We ran GGA-PBE on Ga₈PN₅As₂ [Imm2] and found that its density of states N(E) averaged over approximately E_F ± 0.4 eV is 0.089 states/eV per atom.